DFT results

Task: estimate the r2SCAN result for Cu2GeSe3 in Cc.
Answer: ⟨q_Bader⟩(Cu) 0.43 e, ⟨q_Bader⟩(Ge) 0.92 e and ⟨q_Bader⟩(Se) -0.59 e

Task: estimate the r2SCAN result for Ti3Ir2Zn3 in P-62m, no. 189.
Answer: ⟨q_Bader⟩(Ti) 1.44 e, ⟨q_Bader⟩(Ir) -1.79 e and ⟨q_Bader⟩(Zn) -0.25 e

Q: What does r2SCAN give for MoCo2Ir in Cmcm, no. 63?
A: The ⟨q_Bader⟩(Mo) is 0.91 e, the ⟨q_Bader⟩(Co) is 0.02 e and the ⟨q_Bader⟩(Ir) is -0.95 e.

Task: estimate the r2SCAN result for Zr4TaZn5 in P4/mmm.
Answer: ⟨q_Bader⟩(Zr) 1.13 e, ⟨q_Bader⟩(Ta) 0.48 e and ⟨q_Bader⟩(Zn) -1.00 e

Task: estimate the r²SCAN+rVV10 result for Rb2Ga2P2S9 in Pmn2_1, no. 31.
Answer: ⟨q_Bader⟩(Rb) 0.86 e, ⟨q_Bader⟩(Ga) 1.29 e, ⟨q_Bader⟩(P) 1.65 e and ⟨q_Bader⟩(S) -0.84 e

Task: estimate the r²SCAN+rVV10 result for NbMoTe4 in Pm, no. 6.
Answer: ⟨q_Bader⟩(Nb) 1.20 e, ⟨q_Bader⟩(Mo) 0.67 e and ⟨q_Bader⟩(Te) -0.47 e

Task: estimate the r2SCAN result for BaRuZn2Ge in P4/mmm, no. 123.
Answer: ⟨q_Bader⟩(Ba) 1.26 e, ⟨q_Bader⟩(Ru) -0.86 e, ⟨q_Bader⟩(Zn) -0.03 e and ⟨q_Bader⟩(Ge) -0.34 e

Q: What does r2SCAN give for EuAuIn2 in Cmcm, no. 63?
A: The ⟨q_Bader⟩(Eu) is 1.29 e, the ⟨q_Bader⟩(Au) is -1.29 e and the ⟨q_Bader⟩(In) is 0.00 e.